Simulation summary

Q: What does HSE06@PBE give for ordered In₀.₅Ga₀.₅Se [P6̄m2, #187]?
A: The calculated bandgap is 1.06 eV.

Q: What does r2SCAN+rVV10 give for NbMo₃S₈ [Imm2, #44] (+1% biaxial strain parallel to (001))?
A: The calculated bandgap is 0.00 eV.

Q: What does HSE06 give for ordered BeTe₀.₂₅S₁.₇₅ [F4̄3m, #216]?
A: The calculated bandgap is 0.00 eV.

Q: What does rev-vdW-DF2 give for GeBi₃SbSe₇ [P3m1, #156]?
A: The calculated bandgap is 0.16 eV.

Q: What does HSE03 give for CuPt-ordered In2PAs [R3m]?
A: The calculated bandgap is 0.68 eV.

Task: estimate the PBE result for a two-dimensional crystal of Hf₂TiSe₆ (uniaxial strain ε_yy = -2%, y in-plane and ⊥ shortest lattice vector).
Answer: calculated bandgap 0.00 eV

Task: estimate the HSE06@PBE result for Al₂InGa₃As₆ [P31m, #157] (+1.6% equibiaxial strain in (0001), other strain components zero).
Answer: calculated bandgap 0.94 eV

Task: estimate the HSE06@PBE result for ordered GaSe₀.₇₅S₀.₂₅ [P3m1, #156] (+2% equibiaxial strain in (0001), other strain components zero).
Answer: calculated bandgap 1.21 eV

Task: estimate the r2SCAN+rVV10 result for AlBN2 [P3m1].
Answer: calculated bandgap 0.41 eV

Q: What does PBEsol give for TiNbSi4 [F222]?
A: The calculated bandgap is 0.00 eV.

Task: estimate the r2SCAN+D3(BJ) result for TaSTe [R3m, #160].
Answer: calculated bandgap 0.00 eV

Task: estimate the WC result for wurtzite indium monoantimonide.
Answer: calculated bandgap 0.00 eV
When InSb (sphalerite, F-43m) is measured, the band gap is 0.17 eV (300 K, direct).

Q: What does LAK give for HfPtTe₄ [P2/m, #10]?
A: The calculated bandgap is 0.00 eV.

Task: estimate the PBE result for ordered CsI₀.₇₅Br₀.₂₅ [Im3̄m, #229] (pressurized to 1.5 GPa).
Answer: calculated bandgap 4.06 eV

Q: What does revPBE give for ordered PbGe₀.₅Si₂.₅ [Cm, #8]?
A: The calculated bandgap is 0.00 eV.

Task: estimate the PBE result for α-cesium trichlorochromate(II) [P6₃/mmc, #194] (ferromagnetic).
Answer: calculated bandgap 0.00 eV